Computed values

An ordered monolayer of the carboxylic acid C13H23F3O2 (R-COOH → RCOO* + ½ H2, R = 12,12,12-trifluorododecyl) on clean Ir(111) single-crystal surface (coverage 3.14 molecules nm⁻², 1 per surface cell) was studied in rev-vdW-DF2 (remark: this kind of calculation missed its lab check; such changes were mostly too negative), where its ΔΦ equals -1.27 eV.

Within LAK on r2SCAN geometries, a Zn atom (bonded to 4 O; 3.65 Å from the defect) at an O vacancy (charge +2; the missing O was bonded to 1 Ga and 2 Zn; nearest metals Ga at 1.9 Å, Zn at 2.6 Å, Zn at 3.0 Å, Ga at 3.0 Å and Zn at 3.6 Å) in Ga-Zn-O in the amorphous phase (Ga:Zn at. ratio 1:2) (remark: such values missed their lab check; a learned potential made the glass) is found to have a ⁶⁷Zn C_Q of -17.8 MHz.

Within r²SCAN, an In atom (bonded to 6 O at 2.09 to 2.52 Å) in amorphous mixed oxide of indium, gallium and zinc in the atomic proportions 4:1:1 (sample 5, generated by quenching, no defect introduced) (remark: such values missed their lab check, which had only other elements; a learned potential made the glass; the sign means little, as η is near 1) is found to have a ¹¹⁵In NMR quadrupolar coupling parameter C_Q of -181 MHz and an EFG asymmetry parameter η of 0.99.

atomically adsorbed hydrogen on N-covered TaSi2(10-12) (Si-terminated, initial N coverage 7.9 per nm²) (lateral cell area: 1.53 nm²) was studied in rev-vdW-DF2 (remark: the surface itself rearranges; the search may have missed a lower arrangement of the layer; may include a further rebuilding of the surface), where its shortest H–Si bond length between adsorbate and surface equals 1.49 Å.

Within HSE, N on O's site next to N on O's site in alpha-quartz GeO2 (P3121) (in its lowest form at each charge) (remark: not checked against measurements) is found to have a trace of the relaxation volume tensor for q = +1, E_F at the VBM of -25.7 Å^3 and a relaxation volume at charge +1, Fermi level at the bottom of the conduction band of -16.7 Å^3.

Within HSE, a germanium dopant on a gallium site (Ge_Ga) in cubic ordered Ga0.25Al0.75P (#215) (chemically ordered alloy) (remark: this method missed its lab check) is found to have a (+/0) thermodynamic transition level above the valence band edge of 2.13 eV and a (+/0) thermodynamic transition level below the conduction band edge of 0.18 eV.

an isolated S adatom on the bare GaN(10-10) surface was studied in rev-vdW-DF2 (remark: not checked against measurements), where its adatom binding energy relative to the free atom (negative = bound) equals -3.382 eV.

AlH2(Me-amd) adsorbed on Al-terminated Ni2Al3(10-11) (Me-amd: N,N'-dimethylacetamidinate) was studied in optB88-vdW//rev-vdW-DF2 (remark: the same calculation in rev-vdW-DF2 missed its lab check), where its adsorption energy E_ads (negative = bound) equals -3.01 eV and its reaction energy to form it from solid aluminum and gaseous CH4, NH3 and H2 equals 0.83 eV.

An added F atom (bonded to 1 Si at 1.69 Å and 1 Ga at 2.06 Å with an angle of 120°; 1.0 Å into the amorphous SiO2 from the interface at the Ga face (0001) of GaN) at an O vacancy with added 2 F (charge 0; 0.9 Å into the amorphous SiO2 from the interface at the Ga face (0001) of GaN) in a stack of SiO2 on the polar faces of GaN was studied in PBEsol ΔSCF on HSE06 geometries (remark: atoms' shifts narrowly missed their lab check; one small model of the interface), where its F 1s BE referenced to the GaN VBM (calibrated to a single experimental peak) equals 685.32 eV.

A Zn atom (bonded to 4 O; 3.37 Å from the defect) at an O vacancy with one H 2.7 Å away (charge -1; as H on metal; the missing O was bonded to 4 Zn; the metals nearest to the vacant site are Zn at 1.6 Å, Zn at 1.7 Å, Zn at 1.7 Å, Zn at 2.8 Å and Zn at 3.1 Å) in In-Zn-O in the amorphous phase (In:Zn at. ratio 1:5) was studied in r²SCAN (remark: not checked against measurements; a learned potential made the glass; metals trap two of the electrons, and in HSE06 such forms are almost never as stable as charge +1; without the cell's charged background, about 0.2 eV higher per unit of positive charge; with the core hole its sign may differ), where its initial-state chemical shift of the Zn 1s binding energy from its mean in the defect-free film equals -0.12 eV and its initial-state Zn 1s core-level binding energy shift relative to the same atom in the defect-free structure equals 0.12 eV.

B absorbed interstitially just under the Al-terminated Al3Ti(110) surface (1.4 boron atoms per nm², in the most stable of the sites lying up to 2.15 Å under the surface) was studied in RPBE on rescaled rev-vdW-DF2 geometries (remark: the same calculation in rev-vdW-DF2 missed its lab check on pure metals), where its energy change on absorbing one boron atom from BH3 gas, leaving 3/2 H2 in the gas phase (negative if energy is released) equals -0.27 eV and its relative energy (on-surface boron taken as zero) equals -0.78 eV.

Pd_6 cluster on TiN(111) with F at 100% of the next-layer N sites (energetically preferred 3D or upright adsorption geometry) was studied in r2SCAN+rVV10 (remark: an idealized termination), where its r_min(Pd-Pd) within the cluster equals 2.56 Å, its shortest distance to a surface F atom equals 2.43 Å, its total Bader charge of the cluster equals 0.30 e, its sum of the Hirshfeld spin moments of the cluster atoms equals 2.3 μB and its E_adh, frozen free-cluster reference (positive = bound) equals 0.96 eV.